First-principles data

WSi2N4 in P-6m2 / r²SCAN / bulk modulus: 105 GPa
monoclinic Sr2ScV2O9 in P21/m / r2SCAN+U / shear modulus: 36 GPa / Young's modulus: 92 GPa
tetragonal NaBa2La4Zn14Al6 in I4/mmm / r2SCAN+rVV10 / mean surface energy of the equilibrium shape: 0.62 J/m² / share of the equilibrium shape on its main form of face: 63 % / flatness of the equilibrium shape: 3.41 / elongation of the equilibrium shape: 1 / sphericity of the equilibrium shape: 0.72 / formation energy of a 5 nm particle: -0.246 eV per atom
scheelite-type BaWO4 in I41/a / r2SCAN+rVV10 / formation energy: -2.90 eV/atom; vs lab value: formation enthalpy = -407 kcal/mol, or -2.94 eV/atom (298 K)